DFT results

Formula; Symmetry; Theory; ΔEf [eV/atom]
BiSeO; I4/mmm; DFT-r2SCAN; -0.9